First-principles data

CdIn4As4Te in R3m by PBE+D3(BJ) (remark: doubtful: it includes the strain energy of another functional's geometry) → ΔHf -0.17 eV per atom
monoclinic CuBO2 in P21/c by WC (remark: doubtful: it includes the strain energy of another functional's geometry) → ΔHf -1.53 eV per atom
orthorhombic SnMoO5 in Amm2 by DFT (r2SCAN) (remark: doubtful: it includes the strain energy of another functional's geometry) → ΔHf -1.77 eV per atom
triclinic CoAg4 in P-1 by PET-OMat-S (machine-learned potential) → ΔHf 0.26 eV per atom
orthorhombic WSi2C3 in Imm2 by DFT (LDA) (remark: doubtful: it includes the strain energy of another functional's geometry) → ΔHf 0.30 eV per atom
tetragonal Ni5Mg4Ga in P4/m by DFT (LDA) (remark: doubtful: it includes the strain energy of another functional's geometry) → ΔHf -0.19 eV per atom
hexagonal Pd4GeTi in P-6m2 by SevenNet-l3i5 (machine-learned potential) → ΔHf -0.55 eV per atom
trigonal PbHgS2 in P3m1 by PET-OMat-S (machine-learned potential) → ΔHf -0.24 eV per atom
CdSc2S4 in Fd-3m by DFT (PBEsol) → ΔHf -1.59 eV per atom
hexagonal CsVBr3 in P63/mmc, spins ferromagnetic by DFT (PBE) (remark: doubtful: it includes the strain energy of another functional's geometry) → ΔHf -1.45 eV per atom
rhombohedral Ga2InHf2N5 in R-3m by SevenNet-l3i5 (machine-learned potential) → ΔHf -0.67 eV per atom
monoclinic GeCO4 in C2 by DFT (PBE) → ΔHf -1.31 eV per atom
tetragonal CdZnSn2Sb4 in I-4 by MACE-MPA-0 (machine-learned potential) → ΔHf -0.04 eV per atom
TlInN2 in Cm by DFT (LDA) → ΔHf 0.23 eV per atom
BiInO2Se in I4mm by DFT (LDA) → ΔHf -1.20 eV per atom
rhombohedral FeRhNi2 in R-3m by DFT (PBEsol) (remark: doubtful) → ΔHf 0.06 eV per atom